Simulation summary

formula & space group & experimental value & functional & calculated band gap [eV] \\
\hline
Mg$_2$SiS$_4$ & Pc, monoclinic & - & HSE06 & 4.27 \\
Li$_2$GaGe & P6$_3$/mmc, hexagonal & - & r²SCAN & 0.00 \\
ordered CdSe$_{0.5}$S$_{0.5}$ & Pmc2$_1$, orthorhombic & - & r²SCAN & 1.32 \\
Bi$_2$InO$_4$Cl & P4/mmm, tetragonal & - & r2SCAN+rVV10 & 1.93 \\
NaCuMnTe$_2$ & P-6m2, hexagonal & - & HSE06 & 1.51 \\
SbOF & Pca21 & - & HSE06+D3 & 4.48 \\
Li$_4$MnNiN$_2$ & Pmma, orthorhombic & - & r²SCAN & 0.00 \\
CaHfO$_3$ & Pnma, orthorhombic & - & r2SCAN+rVV10 & 4.36 \\
UTaO$_5$ & P222$_1$, orthorhombic & - & r2SCAN+rVV10 & 1.08 \\
KAlSiS4 & P422 & - & HSE06 & 4.56 \\
CdMn3S4 & Cmmm & - & r²SCAN & 0.81 \\
Mg$_4$P$_2$Po & Fd-3m, cubic & - & r2SCANh & 2.12 \\
CsNbMo$_2$Te$_3$ & P2$_1$/m, monoclinic & - & HSE06 & 0.23 \\
Ba$_2$SnTe$_3$ & Imm2, orthorhombic & - & HSE06 & 1.26 \\
Li3ScBr6 & C2/m & - & HSE06 & 4.41 \\
RbI & F-43m, cubic & RbI (rock salt, Fm-3m): band gap 6.3 eV (mostly low-temperature values) & HSE06 & 4.79 \\
K$_3$Hg$_2$In$_3$O$_8$ & P-1, triclinic & - & r²SCAN & 2.10 \\
Cs$_2$SnO$_3$ & Cmcm, orthorhombic & - & r2SCAN+rVV10 & 3.30 \\
LaCl2F & C2/c & - & HSE06 & 6.50 \\
CaLu$_4$ON$_4$ & P4/nmm, tetragonal & - & r²SCAN & 0.32 \\
Cs$_2$AgF & R-3m, rhombohedral & - & HSE06 & 1.27 \\
Al3AsP2 & P42/mmc & - & r²SCAN & 1.27 \\
ScAlO$_3$ & R-3, rhombohedral & - & HSE06 & 6.37 \\
Ca4La2SiTe5 & P-3m1 & - & HSE06 & 0.44 \\